Calculated properties

[HSE06 hybrid DFT] IGZO [P2/m, monoclinic], complex of tin on the gallium site and a native oxygen interstitial, Ga and Zn ordered in rows, charge 0, spin 1/2, about C1 symmetry, nucleus: In with 6 O at 2.14 to 2.22 Å, 4.04 Å from the atom with the most spin (remark: this charge is never the stable one; the isotropic part lacks core polarization): smallest-magnitude principal value of the ¹¹⁵In hyperfine tensor = -17.1 MHz, intermediate-magnitude principal value of the ¹¹⁵In hyperfine tensor = -21.4 MHz, ¹¹⁵In hyperfine A-tensor eigenvalue with the largest absolute value = -21.8 MHz
[HSE06 hybrid DFT] c-indium(III) oxide, complex of a native oxygen interstitial and a native oxygen interstitial, charge +1, spin 1/2, about C1 symmetry, nucleus: In with 6 O at 2.13 to 2.24 Å, 4.89 Å from the atom with the most spin (remark: the isotropic part lacks core polarization): smallest-magnitude principal value of the ¹¹⁵In hyperfine tensor = -2.84 MHz, intermediate-magnitude principal value of the ¹¹⁵In hyperfine tensor = -4.29 MHz, ¹¹⁵In hyperfine A-tensor eigenvalue with the largest absolute value = -4.42 MHz